Simulation summary

| Compound | Symmetry | System | observed | Method | Result |
|---|---|---|---|---|---|
| Au3Cu3Sn5Bi | P3m1 | Ag substituting for Au (site 2 of 3), 16.7% Ag | - | r2SCAN meta-GGA | cell length a 4.298 angstrom; cell length c 15.97 angstrom; average distance from the dopant site to its 8 nearest neighbors 2.885 angstrom; relative change in volume per atom 0.097 % |
| Si8C7Ge | Pm | - | - | DFT (PBEsol) | cell length a 5.530 angstrom; b-axis length 3.132 angstrom; cell length c 10.49 angstrom; lattice angle β of the conventional cell 90.14 ° |
| Au3CuIn2 | P4mm | Hg substituting for Au (next to 1 Au, 4 Cu and 5 In), 1 in 12 | - | r2SCAN meta-GGA | cell length a 3.638 angstrom; cell length c 8.444 angstrom; average distance from the dopant site to its 10 nearest neighbors 2.947 angstrom; relative change in volume per atom 1.885 % |
| Mo | Im-3m | - | a = 3.15 Å (bcc, 298 K), density = 10.28 g/cm³ | DFT (PBEsol) | cell length a 3.130 angstrom; theoretical density 10.39 g/cm^3; mean nearest-neighbour distance 2.711 angstrom; smallest interatomic separation 2.711 angstrom |
| α-SnO | - | - | a = 3.81, c = 4.82 Å (B10 type) | PBE+D3(BJ) | cell length a 3.838 angstrom; cell length c 4.747 angstrom |
| Al2GaN3 | P3m1 | Cd substituting for Al (site 1 of 4), 1 in 16 | - | r2SCAN meta-GGA | cell length a 3.146 angstrom; cell length c 15.31 angstrom; average distance from the dopant site to its 4 nearest neighbors 2.153 angstrom; relative change in volume per atom 1.902 % |
| FeNiP | P-62m | - | - | DFT (PBE) | cell length a 5.782 angstrom; cell length c 3.407 angstrom |
| NbNiSi | F-43m | - | - | DFT-LDA | cell length a 5.568 angstrom; theoretical density 6.914 g/cm^3; mean nearest-neighbour distance 2.411 angstrom; smallest interatomic separation 2.411 angstrom |